Simulation summary

When BaCa3Ir2Ag2N2 (Fmmm) is calculated with LAK, the calculated energy gap is 0.00 eV.